bare molybdenum(110), reaction Mo(CO)6 → Mo(CO)5* + CO* at a full inhibitor layer of 3-hexyne (bound by hexyne → C6H9* + ½ H2; 3.3 per nm²), less one molecule per cell,, 1.54 nm² slab cell, gas phase at 10 Pa
functional: transition-state theory on r2SCAN+rVV10
remark: not checked against measurements; from a constrained structure, not a true saddle; other bonds change too; the inhibitors move aside, over an unknown barrier; the top may be a constrained point on the way into the layer; with estimated vibrations
base-10 logarithm of the reverse rate coefficient in s⁻¹ at 250 °C: -18.3
log10 of the fraction of impinging molecules that react at 250 °C: -1.3

TiN(111), with a full layer of O in the places of the next N, and H on one O in three, carrying the product of O-H* + RuCpEt(CO)2 → O-RuEt(CO)2* + CpH, reaction RuEt(CO)2* + H2 → RuH(CO)2* + C2H6, 0.93 nm² cell, gas at 10 Pa
functional: transition-state theory on r2SCAN+rVV10
remark: not checked against measurements; a higher saddle may lie on the way; the precursor's own reaction is doubtful
log10(r_net / s⁻¹) per site at 150 °C, competing reactions neglected: -11.5
log10(r_net / s⁻¹) per site at 250 °C, competing reactions neglected: -8.8
log10(r_net / s⁻¹) per site at 350 °C, competing reactions neglected: -7.0
log10(r_net / s⁻¹) per site at 450 °C, competing reactions neglected: -5.6

W native oxide, modeled as a-WO3 with 4.1 OH/nm², reaction O-H* + Mo(PhEt)2 → O-Mo(PhEt)(PhEt·H)* (Mo(PhEt)2 = bis(ethylbenzene)molybdenum), 1.46 nm² slab cell, gas phase at 10 Pa
functional: transition-state theory on rev-vdW-DF2//r2SCAN+rVV10
remark: this method missed its lab check on sticking probabilities; a lower path may exist; a spin crossing wasn't calculated; an electron probably moves on adsorption; one patch of a glass that a learned potential made; the adsorbed molecule is an ion; the path was followed in a higher electronic state; with estimated vibrations
lg(k/s⁻¹) for the reaction starting from the adsorbed state, 250 °C: 0.3

amorphous SiO2 with 4.1 OH/nm², H2O adsorbed on a full inhibitor layer of CF3COOH (bound by CF3COOH + OH* → C2O2F3* + H2O; 3.4 per nm²), cell footprint 1.45 nm²
functional: transition-state theory on optB88-vdW//r2SCAN+rVV10
remark: r2SCAN+rVV10 missed its lab check on layers' densities and losses; one patch of a glass that a learned potential made; the slab has a lower form
Arrhenius activation energy for molecular desorption (250 °C): 0.48 eV
lg(k_des/s⁻¹), molecular desorption, T = 150 °C: 10.2
lg(k_des/s⁻¹), molecular desorption, T = 250 °C: 11.3
lg(k_des/s⁻¹), molecular desorption, T = 350 °C: 12.0
lg(k_des/s⁻¹), molecular desorption, T = 450 °C: 12.5

amorphous HfO2 with 6.7 OH/nm², reaction OctPO3H2 → C8H18O3P* + H* (by O-H scission; OctPO3H2 = octylphosphonic acid), 2.39 nm² slab cell, gas phase at 10 Pa
functional: transition-state theory on optB88-vdW//r2SCAN+rVV10
remark: r2SCAN+rVV10 missed its lab check on sticking probabilities; a lower path may exist; one patch of a glass that a learned potential made; with estimated vibrations
lg(k/s⁻¹) for the reaction starting from the adsorbed state, 250 °C: 12.8

bare ruthenium(0001), reaction RuO4 → RuO3* + O* at a full inhibitor layer of butyltrihydroxysilane (bound by Si(nBu)(OH)3 → SiC4H11O3* + ½ H2; 5.1 per nm²), less one molecule per cell,, cell footprint 1.57 nm²
functional: rev-vdW-DF2//r2SCAN+rVV10
remark: not checked against measurements; from a constrained structure, not a true saddle; the reference layer relaxed to a lower form; the top may be a constrained point on the way into the layer
transition-state energy relative to the separated reactants: -0.10 eV
E_TS(inhibited) − E_TS(uninhibited), each at its best site: 4.44 eV

(110) face of silicon in which every outermost atom carries one hydrogen atom, reaction GeCl4 → GeCl3* + Cl* (opening one of the surface's Si-Si bonds), cell footprint 1.25 nm²
functional: HSE06-D3(BJ)//r2SCAN+rVV10
remark: not checked against measurements
adsorbed-product state energy with respect to the isolated reactants: 0.35 eV

bare copper(111), (1-ethyl-1,4-cyclohexadiene)(ethylbenzene)ruthenium adsorbed on a full inhibitor layer of acetylacetone (enol) (bound by Hacac → C5H7O2* + ½ H2; 2.7 per nm²), less one molecule per cell,, cell footprint 1.48 nm²
functional: transition-state theory on r2SCAN+rVV10
remark: not checked against measurements; the inhibitors move aside, over an unknown barrier; with estimated vibrations
Arrhenius activation energy for molecular desorption (250 °C): 1.08 eV
log10 of the desorption prefactor of the molecularly adsorbed species in s⁻¹ at 250 °C: 19.1
lg(k_des/s⁻¹), molecular desorption, T = 150 °C: 6.2
lg(k_des/s⁻¹), molecular desorption, T = 250 °C: 8.7
lg(k_des/s⁻¹), molecular desorption, T = 350 °C: 10.3

amorphous Al2O3 with 7.2 F per nm², reaction [C5H15NSi]* + HfCl4 → [C5H15NSi]·HfCl4 at a full inhibitor layer of (dimethylamino)trimethylsilane (bound by SiMe3(NMe2) → SiMe3(NMe2)*; 0.9 per nm²), 1.11 nm² cell, gas at 10 Pa
functional: transition-state theory on optB88-vdW//r2SCAN+rVV10
remark: not checked against measurements; one patch of a glass that a learned potential made; the slab has a lower form; with estimated vibrations
lg(k/s⁻¹) for the reaction starting from the adsorbed state, 250 °C: -11.5

amorphous TiO2 with 4.1 OH/nm², reaction Ru(acac)2(CO)2 → Ru(acac)(CO)2* + acac* (Ru(acac)2(CO)2 = bis(acetylacetonato)dicarbonylruthenium), cell footprint 1.46 nm²
functional: rev-vdW-DF2//r2SCAN+rVV10
remark: not checked against measurements; one patch of a glass that a learned potential made
reaction energy from the separated reactants to the adsorbed products, with the surface annealed: -0.67 eV

θ-TaN(0001), with a full layer of NH in the places of the next N, reaction N-H* + MoO2Cl2 → N-MoO2Cl* + HCl, cell footprint 0.89 nm²
functional: r2SCAN+rVV10
remark: this method missed its lab check on barriers; its electronic state is in doubt
transition-state energy relative to the separated reactants: 0.09 eV

bare tungsten(110), reaction C8H17S* → C8H16 + SH* at a full inhibitor layer of 1-octanethiol (bound by OctSH → C8H17S* + ½ H2; 6.1 per nm²), cell footprint 1.48 nm²
functional: rev-vdW-DF2//r2SCAN+rVV10
remark: r2SCAN+rVV10 missed its lab check on layers' densities and losses; a higher saddle may lie on the way; the saddle may be that of another motion
barrier height: 2.08 eV

Si0.5Ge0.5(100)-2×1 surface with one hydrogen atom bonded to each end of every dimer, reaction Si-H* + MoF6 → Si-MoF5* + HF, 1.22 nm² slab cell, gas phase at 10 Pa
functional: transition-state theory on optB88-vdW//r2SCAN+rVV10
remark: r2SCAN+rVV10 missed its lab check on sticking probabilities; a higher saddle may lie on the way; a structure isn't fully relaxed; an electron probably moves on adsorption; one random arrangement of the alloy; with estimated vibrations
lg(k/s⁻¹) for the reaction starting from the adsorbed state, 250 °C: -0.1

Cu2O(100) with 5.6 bridging OH per nm² (a model of copper's native oxide), carrying the product of O-H* + Mo(NMe2)4 → O-Mo(NMe2)3* + HNMe2, reaction Mo(NMe2)3* + H2 → MoH(NMe2)2* + HNMe2, 1.43 nm² cell
functional: r2SCAN+rVV10
remark: not checked against measurements; its electronic state is in doubt
E_a from the adsorbed state: 0.96 eV
transition-state energy relative to the separated reactants: 0.91 eV

dimerized Ge(100)-(2×1) surface saturated with one H atom per dimer atom, reaction Ge-H* + SiHCl3 → Ge-Cl* + SiH2Cl2, 1.28 nm² slab cell, gas phase at 10 Pa
functional: transition-state theory on r2SCAN+rVV10
remark: this method missed its lab check on sticking probabilities
log10(r_net / s⁻¹) per site at 150 °C, competing reactions neglected: -13.4
log10(r_net / s⁻¹) per site at 250 °C, competing reactions neglected: -10.8
log10(r_net / s⁻¹) per site at 350 °C, competing reactions neglected: -8.9
log10(r_net / s⁻¹) per site at 450 °C, competing reactions neglected: -7.6

hydroxylated monoclinic ZrO2(-111), with 4.5 bridging OH per nm², reaction Si(nPr)(OMe)3 → Si(nPr)(OMe)2* + OMe* (with one of the surface's OH pulled off it and onto the Si; Si(nPr)(OMe)3 = trimethoxy(propyl)silane), 1.33 nm² cell, gas at 10 Pa
functional: transition-state theory on rev-vdW-DF2//r2SCAN+rVV10
remark: this method missed its lab check on sticking probabilities; a higher saddle may lie on the way; includes a rearrangement of the surface; with estimated vibrations
lg(k/s⁻¹) for the reaction starting from the adsorbed state, 250 °C: 6.5

model native oxide of Mo (amorphous MoO3, 4.1 OH per nm²) bearing O-MoO2Br* from O-H* + MoO2Br2 → O-MoO2Br* + HBr, reaction MoO2Br* + H2 → MoHOBr(OH)*, cell footprint 1.46 nm²
functional: r2SCAN+rVV10
remark: not checked against measurements; from a constrained structure, not a true saddle; one patch of a glass that a learned potential made; the precursor's own reaction is doubtful; the reference surface relaxed to a lower form
transition-state energy relative to the separated reactants: 1.74 eV

bare cobalt(0001), reaction C6H9* + H2 → hexyne + H* at a full inhibitor layer of 3-hexyne (bound by hexyne → C6H9* + ½ H2; 3.4 per nm²), cell footprint 1.47 nm²
functional: optB88-vdW//r2SCAN+rVV10
remark: r2SCAN+rVV10 missed its lab check on layers' densities and losses; a higher saddle may lie on the way; a lower path may exist
transition-state energy relative to the separated reactants: -0.16 eV
largest barrier from a minimum on the path itself: 0.29 eV

Ru(0001) surface covered by disordered RuO2 with 3.8 OH/nm² (Ru native-oxide model), inhibitor layer of pyridine (bound by pyridine → pyridine*), cell footprint 1.57 nm²
functional: optB88-vdW//r2SCAN+rVV10
remark: r2SCAN+rVV10 missed its lab check on layers' densities and losses; its electronic state is in doubt; one more molecule would fit; one patch of a glass that a learned potential made
saturation coverage, until sites run out or further molecules gain over 0.5 eV less than the first: 1.9 molecules per nm²